Within r2SCAN, Cu replacing Ga in CaRh3GaGe (space group #187) (1 out of 6) is found to have a ΔE_sub of 1.81 eV.
As substituting for Ge in Si4C3Ge (space group Amm2) (1 in 4) was studied in PET-OMat-S (machine-learned potential), where its ΔE_sub equals -0.21 eV.
Se replacing S in Np4SO3 (space group #221) (1 out of 4) was studied in r2SCAN (remark: doubtful: it includes the strain energy of another functional's geometry), where its ΔE_sub equals 2.01 eV.
Cl replacing S in Lu2S2Te (space group #71) (1 out of 10) was studied in LDA (remark: doubtful: it includes the strain energy of another functional's geometry), where its ΔE_sub equals 0.51 eV.
Within SOGGA, Fe replacing Al in NiCuAl2 (space group #225) (1 out of 16) is found to have a ΔE_sub of 1.02 eV.
Within PBEsol+D3(BJ), Ga substituting for Mg in wurtzite MgSe (space group P63mc) (1 in 24) (remark: doubtful: it includes the strain energy of another functional's geometry) is found to have a ΔE_sub of 2.49 eV.
Sb replacing P (next to 2 Sc and 4 Zr) in ScZrP2 (space group #123) (1 out of 16) was studied in PBEsol, where its ΔE_sub equals 1.99 eV.
Within HSE06, Ta replacing Ge (4-fold site) in γ-germanium nitride (1 out of 12) (remark: doubtful: it includes the strain energy of another functional's geometry) is found to have a ΔE_sub of -0.30 eV.
Ge replacing B in NaBC (space group #194) (1 out of 18) was studied in rev-vdW-DF2 (remark: doubtful: it includes the strain energy of another functional's geometry), where its ΔE_sub equals 3.36 eV.
Zn replacing Pt (site 2 of 4) in Zr2NbPt9 (space group #123) (1 out of 18) was studied in r2SCAN+rVV10, where its ΔE_sub equals 1.78 eV.
Si substituting for Ga in CaAg3Ga2 (space group P6/mmm) (1 in 12) was studied in HSE06, where its ΔE_sub equals 0.67 eV.
Fe replacing Ir in L10 VIr (space group #123) (1 out of 16) was studied in r2SCAN, where its ΔE_sub equals 1.69 eV.
P substituting for Te (site 1 of 5) in Cd5ZnSeTe5 (space group Cm) (1 in 15) was studied in HSE06 (remark: doubtful: it includes the strain energy of another functional's geometry), where its ΔE_sub equals 1.98 eV.
H replacing O in reidite (zirconium silicate) (space group #88) (1 out of 16) was studied in AM05 (remark: doubtful: it includes the strain energy of another functional's geometry), where its ΔE_sub equals 5.92 eV.
Within r2SCAN, Ti substituting for Hf in AlB2-type HfB2 (space group P6/mmm) (1 in 8) is found to have a ΔE_sub of 0.08 eV.
Within r2SCAN, Se replacing Cl in RbNbCl6 (space group #166) (1 out of 24) (remark: doubtful: it includes the strain energy of another functional's geometry) is found to have a ΔE_sub of 2.50 eV.
Ag substituting for Au (site 3 of 4) in Au4Ga3Sb3 (space group P3m1) (1 in 12) was studied in r2SCAN+SOC (remark: doubtful: it includes the strain energy of another functional's geometry), where its ΔE_sub equals 0.68 eV.
Ru replacing Co in CoPt6In (space group #47) (1 out of 4) was studied in r2SCAN (remark: doubtful), where its ΔE_sub equals 0.55 eV.
Cl substituting for O in Ba2LaRhO6 (space group Fm-3m) (1 in 18) was studied in PBEsol, where its ΔE_sub equals 0.94 eV.
Sb replacing Cd in cadmoselite (cadmium selenide) (1 out of 18) was studied in PET-OMat-S (machine-learned potential), where its ΔE_sub equals 1.91 eV.
Within r2SCAN+D3(BJ)-ATM, Ta replacing Zn (site 2 of 8) in zinc sulfide (ZnS) (space group #156) (1 out of 24) is found to have a ΔE_sub of 3.46 eV.
Within PBEsol, Cd substituting for Al in Sc2Co3Al (space group R-3m) (1 in 4) (remark: doubtful: it relaxed to a cell whose proportions differ from the given one's by over 8%) is found to have a ΔE_sub of 1.93 eV.
Within PBEsol, Fe replacing Co in MgLa2CoC (space group #123) (1 out of 6) is found to have a ΔE_sub of 0.13 eV.
Within HSE06, Pb replacing Al in YCuAl (space group #157) (1 out of 9) is found to have a ΔE_sub of 0.18 eV.